Calculated properties

formula; space group; method; result
alpha-MgCl₂(11-20) surface; R-3m; r2SCAN+rVV10; "E_vac − E_VBM (semilocal DFT) 7.81 eV; electron affinity E_ea calculated with a semilocal XC functional 1.45 eV"
RbNbO₃; P4mm; r2SCAN+rVV10; ΔH_f -2.76 eV/atom
LuBiO₂Cl₂; P2₁/m; r2SCAN+D4; volume 18.2 Å^3/atom
K₂Pt(NO₂)₃Cl₃; P2₁/m; r2SCAN+rVV10; net magnetic moment μ 0.00 μB/atom